According to r2SCAN, Li₃Ag₄F₅ [P-3m1] has a density of 6.64 g cm⁻³, a decomposition energy ΔE_d (compound minus competing phases) of 13 meV per atom, a cohesive energy per atom of 3.71 eV atom⁻¹ and a D(E_F) of 0.05 per eV per atom. According to r2SCAN, Zr8Ti [P-62m] has a formation energy of 0.02 eV atom⁻¹.